Calculated properties

Formula; Symmetry; Theory; Result
tetragonal NbWC; No. 129; WC; electronic density of states near the Fermi level (within about 0.2 eV) 0.488 states/eV per atom
MgZr2C; R-3m; DFT (PBEsol); "electronic density of states near the Fermi level (within about 0.2 eV) 0.393 states/eV per atom; average vF 3.558 10⁵ m/s; G_Hill 60.58 GPa; E_VRH 149.0 GPa; elastic stiffness c11 237.7 GPa; elastic stiffness c12 44.20 GPa"